Simulation summary

When the Cu_Si defect in Co₂ZrSi₂ (space group I4/mmm) (sublattice concentration 1/10) is calculated with HSE12s, the density of states N(E) averaged over approximately E_F ± 0.4 eV is 0.294 states/eV per atom.
When NbCoB₂ (space group Pnma) is calculated with LDA, the density of states N(E) averaged over approximately E_F ± 0.4 eV is 0.546 states/eV per atom.
When Cu₂SnTe₃ (space group Cm) is calculated with PBEsol, the density of states N(E) averaged over approximately E_F ± 0.4 eV is 0.235 states/eV per atom.
When the La_Y defect in Mg₃Y₃Pt₂Al (space group P31m) (sublattice concentration 1/9) is calculated with LDA, the density of states N(E) averaged over approximately E_F ± 0.4 eV is 0.689 states/eV per atom.
When the Sc_Hf defect in Be₂Hf (space group P6/mmm) (sublattice concentration 1/12) is calculated with PBEsol, the density of states N(E) averaged over approximately E_F ± 0.4 eV is 0.585 states/eV per atom.
We ran WC on Hf₃ZrN₃ (space group R3m) and found that its density of states N(E) averaged over approximately E_F ± 0.4 eV is 0.437 states/eV per atom.
We ran r2SCAN on the neutral Hᵢ defect in FeZnSnO₄ (space group Imma) (28-atom simulation cell) and found that its density of states N(E) averaged over approximately E_F ± 0.4 eV is 0.135 states/eV per atom, its spin polarisation of the electronic states near the Fermi level is -70.16 %, its total magnetic moment per cell is 15.74 μB and its maximum local spin moment is 3.534 μB.
We ran HISS on the H_O defect (next to 2 As and 1 Ru) in RuAsO₄ (space group I4₁md) (sublattice concentration 1/16) and found that its density of states N(E) averaged over approximately E_F ± 0.4 eV is 0.146 states/eV per atom.